First-principles data

At the MACE-MPA-0 (machine-learned potential) level, W2RuPt [Pmmm] shows a K_0 of 306 GPa.